According to HSE06 hybrid DFT, tetragonal Al6IrLa in P4/mmm has a calculated E_g of 0.00 eV.

At the BLYP level, monoclinic As5La6P in C2/m (shear strain of +4.5% between the [001] and [010] directions) shows a calculated E_g of 0.00 eV.

At the GGA-PBEsol level, cubic Al4Cu4La3 in I-43m (constrained to the La3Cu4Sn4 lattice) shows a calculated E_g of 0.00 eV.

At the HSE06 hybrid DFT level, triclinic AsHLi2S4 in P1 shows a calculated E_g of 3.10 eV.